First-principles data

| Crystal | Symmetry | System | Method | Magnetization M [μB/atom] |
|---|---|---|---|---|
| O4VW | P-6m2 | - | vdW-DF-C09 | 0.08 |
| Cl5Re2Se4 | P1 | - | TASK | 0.09 |
| alpha-Cr2O3 | - | -1% biaxial strain in the (10-10) plane | r2SCAN meta-GGA | 0.00 |
| MnFePd6 | P4/mmm | on the lattice of MnFeNi6 | optB86b-vdW | 0.96 |